Simulation summary

BaGd2CoO5 in Immm | HSE06 hybrid DFT | theoretical bandgap energy: 3.1 eV